| Crystal | System | Method | Remark | Result |
|---|---|---|---|---|
| gaseous Ni(tmeda)Cl2 | tmeda: tetramethylethylenediamine | ωB97M-V//PBE0-D3(BJ) | - | energy of the broken-symmetry singlet relative to the triplet 70.3 kJ/mol |
| HfO₂:Gd (Pca2₁, 12.5% cation-site substitution, 3.12% of O sites vacant for charge balance) | fully relaxed (zero stress), one Hf₂₈Gd₄O₆₂ SQS realization, single ferroelectric domain, Voigt axes 1 ∥ long lattice vector and 3 ∥ P counted from fluorite | LDA | not checked against measurements | elastic constant C11 355 GPa; elastic constant C22 389 GPa; elastic constant C33 390 GPa; elastic constant C23 141 GPa; elastic constant C13 131 GPa; elastic constant C12 159 GPa |
| H₂O₂ on Si(100)(2×1) with a single NH₂ and a single H on each dimer, the NH₂ groups aligned on one side of the row | coverage 0.85 per nm², reacted: split into OH2 (unbound) and O (on Si), 1 O-O and 1 O-H bonds opened and 1 O-H bond formed | HSE06-D3//r²SCAN+rVV10 | not checked against measurements; other products may be lower | reactive adsorption energy from the gas (negative if exothermic) -5.82 eV |
| surface decomposition of AlBrCl₂* to AlCl₂* + Br* on the Al termination of Al₃Ti(110) | - | optB88-vdW//rev-vdW-DF2 | this method puts whole depositions too far uphill | reaction energy (each species adsorbed separately) 0.15 eV |
| SiF₃CH₃ on Si-terminated TaSi₂(101̄2) | - | rev-vdW-DF2 | this method missed its lab check | adsorption energy (negative if bound) -0.31 eV; formation energy (against CH4(g), SiH4(g), HF(g) and H2(g)) -4.18 eV |
| C/Co(0001) adlayer system with atomic C | slab area 0.85 × 10⁻¹⁴ cm² per cell | rev-vdW-DF2 | not checked against measurements; lies above a mixture of thinner and denser layers in rev-vdW-DF2 | mean formation energy per adsorbate (4.7 per nm², against CH4(g) and H2(g)) 1.87 eV |
| *HCOOH → *CHOH + *O on CO*-precovered Rh(111), 9.9 CO* nm⁻² | slab area 1.01 × 10⁻¹⁴ cm² per cell | r²SCAN+rVV10//rev-vdW-DF2 | not checked against measurements; the slab's lower magnetic state isn't used | reaction energy (each species adsorbed separately) 0.92 eV |
| a-InGaZnO₄ | Ga atom (bonded to 4 O; 2.77 Å from the defect) at an O vacancy holding one H (charge +1; as H on metal; the missing O was bonded to 1 In, 2 Ga and 1 Zn; nearest metals Ga at 1.9 Å, Zn at 2.1 Å, In at 2.3 Å, Ga at 2.5 Å and Ga at 2.9 Å) | HSE06 on r²SCAN geometries | such values missed their lab check; a learned potential made the glass | quadrupole coupling C_Q of ⁷¹Ga 15.2 MHz |
| gas-phase dissociative ionization e⁻ + APTES → CH3CH2OSi(CH2CH2CH2)(OCH2CH3)2⁺ (rearranged) + NH2 + 2 e⁻ | parent molecule: (3-aminopropyl)triethoxysilane | ωB97M-V//ωB97X-D3(BJ) | not checked against measurements | thermochemical threshold energy at 0 K 9.14 eV |
| gaseous BiI2⁻ | triplet, anion of: bismuth diiodide | ωB97X-D3(BJ) | - | Bi-I distance (center to ligand) 2.988 Å; I-Bi-I angle 180 degrees |
| gaseous ZnH2 | name: zinc dihydride | binary-encounter-Bethe (BEB) theory on Hartree-Fock orbitals with an ωB97M-V threshold | not checked against measurements | peak total electron-impact ionization cross section 3.86 Å²; electron energy at the peak of the ionization cross section 72 eV |
| interstitial O₂ in amorphous In-Ga-O (In:Ga = 2:1) | at a site beside a void where it rests at charge 0 as a triplet O2 molecule, with O bonded to Ga at 2.33 Å, and O bonded to In at 2.41 Å, Fermi level at the conduction band minimum, against O2 gas | HSE06 (relaxed in HSE06) | a learned potential made the glass; not checked against measurements, and a related check on crystals missed; without dispersion; one site in one model | formation energy (charge 0) 2.04 eV; formation energy (charge -1) 0.78 eV |
| clean Ni(111) | ordered monolayer of the thiol C4H10S (R-SH → RS* + ½ H2, R = butyl) | r²SCAN+rVV10 on rev-vdW-DF2 geometries | this kind of calculation missed its lab check | packing density with the lowest energy per molecule (out of 3.85, 4.81 and 5.5) 3.85 molecules/nm² |
| P21/c ZrO₂ co-doped with 12.5% La and 6.25% Ti on the cation sublattice, charge-compensated by vacancies on 3.12% of O sites | stress-free, Zr₂₆La₄Ti₂O₆₂ SQS supercell, one configuration | r²SCAN+rVV10 | not checked against measurements | theoretical band gap (counting any defect levels) 3.38 eV |
| clean AlN(101̄0) | Si atom (in C4H12NSi; bonded to 2 C and N, and to N of the surface) of reacted SiMe2(NMe2)2 (split into C4H12NSi (on Al and N) and C2H6N (on Al)), coverage = 1.08/nm2 | PBEsol ΔSCF on r²SCAN+rVV10 geometries | not checked against measurements; other products may be lower | core-level Si 2p3/2 binding-energy shift (relative to Si bonded to 2 N and 2 C in gaseous SiMe2(NMe2)2) 0.19 eV |
| free-standing (101) slab of polar orthorhombic (Pca21) HfO₂ with 8 cation layers | bulk P along [001], NH-substituted surfaces (1 O replaced per 36 Å² on each) | r²SCAN on r²SCAN+rVV10 geometries | not checked against measurements; includes the effect of the field from its faces' net charge; it may have no barrier to the lower form; only metastable | excess energy per surface area (mean of both faces, relative to the crystal and free NH3 and H2O at 0 K) 2.533 J/m²; energy relative to the bulk monoclinic (P21/c) phase and free NH3 and H2O at 0 K 781.0 meV per cation; energy change from the bare film (per O replaced by NH, taking up NH3 and giving off H2O, negative if favorable) 0.988 eV |